First-principles data

Li2US3 (space group C2/m)
functional: HSE06 hybrid DFT
calculated bandgap energy: 2.26 eV

HfNbC (space group Pmn21)
functional: r2SCAN meta-GGA
Vzz(Hf): 30.5 ×10²¹ V/m²
ηQ(Hf): 0.68
magnitude of CQ(Hf): 2484 MHz
frequency of the uppermost Hf NQR line: 506 MHz
Vzz(Nb): 13.2 ×10²¹ V/m²
ηQ(Nb): 0.90

Na₂LiUCl₆ (space group R3)
functional: r2SCAN+U
dNN(Li–Cl): 2.58 Å
dNN(Na–Cl): 2.73 Å
dNN(U–Cl): 2.75 Å

Y₃Pd₁₂Sb (space group P4/mmm)
functional: r2SCAN meta-GGA
imaginary part of the interband dielectric function at 0.5 eV: 44
imaginary part of the interband dielectric function at 0.75 eV: 33
imaginary part of the interband dielectric function at 1 eV: 27
imaginary part of the interband dielectric function at 1.25 eV: 21
imaginary part of the interband dielectric function at 1.5 eV: 20
imaginary part of the interband dielectric function at 2 eV: 18